First-principles data

At the DFT-PBEsol level, ordered CsPbCl0.5Br2.5 (space group Fmm2) (-2.4% (010) biaxial strain) shows a longest Br bond length in the first coordination shell of 3.011 Å and a relative change in the (010) interplanar spacing of 1.187 %.